AgP3S6 (space group #13) / HSE / electronic dielectric constant 6.41 / real part of the refractive index 2.53 / optical birefringence 0.780 / reflectance R (hν < E_g) 0.188 / electronic dipole polarizability 33.2 Å³ per formula unit